Calculated properties

compound, method, electrical resistivity at 300 K [uOhm cm]
hexagonal MoP, r²SCAN, 11.0